Simulation summary

DFT (r2SCAN) run on hcp Ir (P63/mmc) finished: density = 22.38 g/cm³, cohesive energy = 7.03 eV/atom, states at Fermi level = 1.112 per eV per atom; vs experimental value: Ir (Fm-3m): cohesive energy = 6.93 eV per atom; Ir (fcc, Fm-3m): density = 22.42 g/cm³ (290 K)
DFT (r2SCAN) run on PdHfTi2S6 (Cm) finished: density = 4.80 g/cm³, energy above competing phases = 46 meV/atom, cohesive energy = 5.17 eV/atom
DFT (r2SCAN) run on Gd3SiO5N (Cmc2_1) finished: density = 7.26 g/cm³, energy above competing phases = 17 meV/atom, cohesive energy = 6.82 eV/atom
DFT (r2SCAN) run on FePd2 (P6_3/mmc) finished: density = 10.50 g/cm³, energy above competing phases = 48 meV/atom, cohesive energy = 4.40 eV/atom, states at Fermi level = 0.57 per eV per atom
r²SCAN+rVV10 run on Pa(OH)5·H2O (Cm) finished: density = 4.69 g/cm³, energy above competing phases = 58 meV/atom, cohesive energy = 4.57 eV/atom
hybrid DFT (HSE06) run on Bi8In3IrTa4O27S (P1) finished: density = 8.85 g/cm³
DFT (r2SCAN) run on Co7Ge4 (Cm) finished: density = 8.73 g/cm³, energy above competing phases = 117 meV/atom, cohesive energy = 4.38 eV/atom, states at Fermi level = 0.60 per eV per atom
DFT (r2SCAN) run on CsKCu2TeS (Pmmn) finished: density = 3.71 g/cm³, energy above competing phases = 28 meV/atom, cohesive energy = 3.21 eV/atom
r²SCAN+rVV10 run on SbAs3 (Cm) finished: density = 5.64 g/cm³, energy above competing phases = 27 meV/atom, cohesive energy = 2.97 eV/atom
DFT (r2SCAN) run on Co2GaGe (Pmn2_1) finished: density = 8.21 g/cm³, energy above competing phases = 126 meV/atom, cohesive energy = 4.06 eV/atom, states at Fermi level = 0.54 per eV per atom
DFT (r2SCAN) run on Mo3In (Pm-3n) finished: density = 10.14 g/cm³, energy above competing phases = 154 meV/atom, cohesive energy = 4.69 eV/atom, states at Fermi level = 0.50 per eV per atom
DFT (r2SCAN) run on AgVMoTeO8 (P-1) finished: density = 4.52 g/cm³, energy above competing phases = 24 meV/atom, cohesive energy = 4.89 eV/atom
DFT (r2SCAN) run on Co2RuAl2Te (P4/nmm) finished: density = 6.66 g/cm³, cohesive energy = 4.51 eV/atom, states at Fermi level = 0.548 per eV per atom
DFT (r2SCAN) run on Y10HfN12 (Cm) finished: density = 6.28 g/cm³, energy above competing phases = 63 meV/atom, cohesive energy = 6.40 eV/atom
DFT (r2SCAN) run on Li3NbS4 (P-43m) finished: density = 1.79 g/cm³, energy above competing phases = 53 meV/atom, cohesive energy = 4.16 eV/atom; vs experimental value: Li3NbS4 (rock salt): density = 2.92 g/cm³ (powder, mechanochemically prepared, may contain amorphous phase, gas pycnometry)
DFT (r2SCAN) run on SrCaSi (Pnma) finished: density = 2.85 g/cm³, energy above competing phases = -20 meV/atom, cohesive energy = 3.40 eV/atom
HSEsol run on SrCu16Be7SnSi7Te32 (Cmm2) finished: density = 5.71 g/cm³, energy above competing phases = 36 meV/atom
DFT (r2SCAN) run on CuSc15O24 (R-3) finished: density = 3.96 g/cm³, energy above competing phases = 19 meV/atom, cohesive energy = 6.94 eV/atom
r²SCAN+rVV10 run on Bi2Ti5O13 (P-1) finished: density = 5.98 g/cm³, energy above competing phases = 3 meV/atom, cohesive energy = 6.21 eV/atom
DFT (r2SCAN) run on BaSc8As4Se6 (P2_1/m) finished: density = 4.70 g/cm³, energy above competing phases = 16 meV/atom, cohesive energy = 5.06 eV/atom, states at Fermi level = 0.26 per eV per atom
DFT (r2SCAN) run on La4NiAu3Pb4 (P-43m) finished: density = 9.94 g/cm³, energy above competing phases = 24 meV/atom, cohesive energy = 4.26 eV/atom, states at Fermi level = 0.51 per eV per atom
r²SCAN+rVV10 run on CsAg4I5 (P2_13) finished: density = 5.46 g/cm³, energy above competing phases = 6 meV/atom, cohesive energy = 2.65 eV/atom
DFT (r2SCAN) run on BiCmV6O18 (P1) finished: density = 4.35 g/cm³, energy above competing phases = 47 meV/atom, cohesive energy = 5.79 eV/atom
DFT (r2SCAN) run on HgZn2Si3As6 (I212121) finished: density = 5.37 g/cm³, energy above competing phases = 23 meV/atom, cohesive energy = 3.08 eV/atom